Simulation summary

## monoclinic NiFe2Se4 (space group C2/m), (001) surface, 15.6 Å film
PET-OMat-S (machine-learned potential) results
surface formation energy: 0.99 J/m²

## tetragonal SnCd2HgS4 (space group I-4)
DFT (LDA) results
cell volume per atom: 26.2 A^3/atom

## Ti2TaSi6 (space group C222)
DFT-PBEsol results
remark: without LO-TO splitting
highest Γ-point phonon frequency: 408 cm^-1

## monoclinic Na2CN2 (space group C2/m)
DFT (LDA) results
cell volume per atom: 12.1 A^3/atom

## tetragonal Mg2HgZnS4 (space group I-42m)
PET-OMat-S+D3(BJ) (machine-learned potential) results
lowest Γ-point phonon frequency excluding acoustic modes (imaginary reported as negative): 48.03 cm^-1

## monoclinic Cd3Zn3S4Se2 (space group C2)
DFT-r2SCAN results
cell volume per atom: 23.4 A^3/atom

## monoclinic TeSe2 (space group C2/m), two-dimensional crystal, 4 layers
MVS results
ionisation energy: 5.09 eV

## orthorhombic Cu2SiSe3 (space group Cmc2_1), (100) surface, 5.7 Å film
DFT-HSE06 results
electron affinity χ: 3.53 eV